DFT results

Au2 Ba8 Ga1 [Cm] / DFT-r2SCAN / electrons per atom (filled shells, Ba 5p): 6.0 / band centre from the Fermi level (filled shells, Ba 5p): -14.58 eV / electrons per atom (filled shells, Au 5d): 9.8 / band centre from the Fermi level (filled shells, Au 5d): -4.58 eV / electrons per atom (filled shells, Ga 4s): 1.8 / band centre from the Fermi level (filled shells, Ga 4s): -5.54 eV
double perovskite La2CoTiO6 / r²SCAN+U / electrons per atom (filled shells, Ti 3d): 1.9 / band centre from the valence band top (filled shells, Ti 3d): -3.61 eV / electrons per atom (filled shells, O 2p): 4.9 / band centre from the valence band top (filled shells, O 2p): -2.71 eV
Cr1 Se4 Ta4 [Pbam] / r²SCAN+rVV10 / electrons per atom (filled shells, Cr 3d): 5.1 / band centre from the Fermi level (filled shells, Cr 3d): -2.46 eV / electrons per atom (filled shells, Ta 5d): 3.9 / band centre from the Fermi level (filled shells, Ta 5d): -2.98 eV / electrons per atom (filled shells, Se 4p): 4.5 / band centre from the Fermi level (filled shells, Se 4p): -3.90 eV
Ga4 Pd2 Sr1 [Pnma] / DFT-r2SCAN / electrons per atom (filled shells, Pd 4d): 9.3 / band centre from the Fermi level (filled shells, Pd 4d): -3.64 eV / electrons per atom (filled shells, Ga 4s): 1.2 / band centre from the Fermi level (filled shells, Ga 4s): -6.34 eV / electrons per atom (filled shells, Ga 4p): 2.2 / band centre from the Fermi level (filled shells, Ga 4p): -3.29 eV
Sc4Fe2Ga5 [P2/m] / DFT-r2SCAN / electrons per atom (filled shells, Sc 3d): 1.9 / band centre from the Fermi level (filled shells, Sc 3d): -1.77 eV / electrons per atom (filled shells, Fe 3d): 6.8 / band centre from the Fermi level (filled shells, Fe 3d): -2.10 eV / electrons per atom (filled shells, Ga 4s): 1.2 / band centre from the Fermi level (filled shells, Ga 4s): -6.38 eV
Ag1 F4 Li1 Ni1 [Imma] / r²SCAN+U / electrons per atom (filled shells, Ag 4d): 9.9 / band centre from the valence band top (filled shells, Ag 4d): -0.80 eV / electrons per atom (filled shells, Ni 3d): 8.1 / band centre from the valence band top (filled shells, Ni 3d): -2.74 eV / electrons per atom (filled shells, F 2p): 5.7 / band centre from the valence band top (filled shells, F 2p): -3.98 eV
As2 Bi2 Ca5 [Cmce] / r²SCAN+rVV10 / electrons per atom (filled shells, Bi 6s): 1.9 / band centre from the Fermi level (filled shells, Bi 6s): -10.19 eV / electrons per atom (filled shells, Bi 6p): 4.4 / band centre from the Fermi level (filled shells, Bi 6p): -1.49 eV / electrons per atom (filled shells, As 4s): 1.8 / band centre from the Fermi level (filled shells, As 4s): -9.76 eV
VCr4Mn5 [P4/mmm] / DFT-r2SCAN / electrons per atom (filled shells, V 3d): 3.9 / band centre from the Fermi level (filled shells, V 3d): -1.94 eV / electrons per atom (filled shells, Cr 3d): 5.1 / band centre from the Fermi level (filled shells, Cr 3d): -2.78 eV / electrons per atom (filled shells, Mn 3d): 5.6 / band centre from the Fermi level (filled shells, Mn 3d): -3.43 eV
Co6 Ti1 Zr5 [C2/m] / DFT-r2SCAN / electrons per atom (filled shells, Zr 4d): 3.2 / band centre from the Fermi level (filled shells, Zr 4d): -2.17 eV / electrons per atom (filled shells, Ti 3d): 2.9 / band centre from the Fermi level (filled shells, Ti 3d): -2.17 eV / electrons per atom (filled shells, Co 3d): 7.9 / band centre from the Fermi level (filled shells, Co 3d): -1.97 eV
Al3 Ti1 Zr2 [P6_3/mmc] / DFT-r2SCAN / electrons per atom (filled shells, Zr 4d): 3.1 / band centre from the Fermi level (filled shells, Zr 4d): -1.51 eV / electrons per atom (filled shells, Ti 3d): 2.9 / band centre from the Fermi level (filled shells, Ti 3d): -1.36 eV / electrons per atom (filled shells, Al 3p): 2.4 / band centre from the Fermi level (filled shells, Al 3p): -2.97 eV
Au1 In1 Zr6 [P4/mmm] / DFT-r2SCAN / electrons per atom (filled shells, Zr 4d): 3.1 / band centre from the Fermi level (filled shells, Zr 4d): -1.36 eV / electrons per atom (filled shells, Au 5d): 9.5 / band centre from the Fermi level (filled shells, Au 5d): -4.87 eV / electrons per atom (filled shells, In 5s): 1.1 / band centre from the Fermi level (filled shells, In 5s): -6.18 eV
Au3 Co1 La4 [P4/mmm] / DFT-r2SCAN / electrons per atom (filled shells, Au 5d): 9.6 / band centre from the Fermi level (filled shells, Au 5d): -4.90 eV